arsenic dangling bond backed by two Ga atoms and one As atom, near an Al2O3/GaAs(001) (As-terminated) interface, 1.2 Å into the GaAs from interface 1, the upper As-terminated (001) face of GaAs against Al2O3, total charge 0, reaction: among the atoms of As• + HCl, a step that breaks Cl-H and forms As-H by r²SCAN+rVV10 (remark: one path at one site in one model; a more direct path may be much lower; not checked against measurements) => energy of the transition state relative to the neutral passivated site alone and a free H atom -1.30 eV